## Pd8GeSe15O40 [P1, No. 1]
HSE06+D3 results
energy of formation: -0.7 eV/atom

## KScO2 [R-3m, No. 166]
HSE results
energy of formation: -2.9 eV/atom

## Sn8Nb7O24(PO4) [Cm]
r2SCANh results
energy of formation: -2.2 eV/atom

## Bi2MgTiO6 (bismuth magnesium titanate) [R3, No. 146]
r²SCAN results
energy of formation: -2.3 eV/atom

## MgZn7Se8 [F-43m, No. 216]
HSE results
energy of formation: -0.9 eV/atom

## ZrFe3Ge2 [P6/mmm, No. 191]
r²SCAN results
energy of formation: -0.3 eV/atom

## Ba17GaCr12S36 [P1, No. 1]
HSE results
energy of formation: -1.7 eV/atom

## Cs2NaGaP2 [Ibam, No. 72]
r²SCAN results
energy of formation: -0.6 eV/atom

## NiRhSn4 [I422]
r²SCAN results
energy of formation: -0.2 eV/atom

## SrPt4Si4 [I422, No. 97]
r²SCAN results
energy of formation: -0.9 eV/atom

## Ge2Te3 [P-31m, No. 162]
r2SCAN+D4 results
energy of formation: 0.0 eV/atom

## YTiGe [I4/mmm, No. 139], NSP calculation
r2SCAN+rVV10 results
energy of formation: -0.8 eV/atom

## AgTa3O8 [P21/c, No. 14]
r²SCAN results
energy of formation: -2.7 eV/atom

## CaH(BH4) [Pmn21, No. 31]
r²SCAN results
energy of formation: -0.4 eV/atom

## MnP-type iron arsenide [Pnma, No. 62]
r²SCAN results
energy of formation: -0.1 eV/atom
expt.: formation enthalpy -0.2255 eV/atom (westerveldite, 298.15 K)

## Bi24Ga7AsO48 [Cm]
r2SCANh results
energy of formation: -1.4 eV/atom

## Al4SiC4 [Pnma]
r²SCAN results
energy of formation: -0.2 eV/atom

## Y2MoO3(SeO3)3 [P-1, No. 2]
r²SCAN results
energy of formation: -2.1 eV/atom

## CdInCrS4 [Imma]
r2SCAN+rVV10 results
energy of formation: -0.9 eV/atom

## GdSn2 [Cmcm, No. 63]
r²SCAN results
energy of formation: -0.6 eV/atom

## Gd4Ga2O9 [P21/c, No. 14]
r²SCAN results
energy of formation: -3.2 eV/atom

## cubic scandia
r2SCAN+rVV10 results
energy of formation: -3.9 eV/atom
expt.: formation enthalpy -455.6 kcal/mol (298 K)

## YSc2Mg2 [I4/mmm]
GGA-PBEsol results
energy of formation: 0.0 eV/atom

## Ba3Ga2O6 [I4/mmm, No. 139]
HSE results
energy of formation: -2.4 eV/atom

## Sc2CO [R-3m, No. 166]
r²SCAN results
energy of formation: -2.1 eV/atom

## Mg3WO6 [P21/c, No. 14]
HSE results
energy of formation: -2.5 eV/atom

## Mg6SnO8 [Fm-3m, No. 225]
r²SCAN results
energy of formation: -2.7 eV/atom

## CaHg3Te4 [P-43m, No. 215]
r2SCAN+rVV10 results
energy of formation: -0.5 eV/atom

## La3CuSn2 [Pnma]
r2SCAN+rVV10 results
energy of formation: -0.7 eV/atom

## Sr7CaZr8(BO3)16 [R-3]
r2SCAN0 results
energy of formation: -3.2 eV/atom

## CsHg3 [P63/mmc, No. 194]
r2SCAN+rVV10 results
energy of formation: -0.2 eV/atom

## SrZn2As2 [Pnma, No. 62]
r²SCAN results
energy of formation: -0.8 eV/atom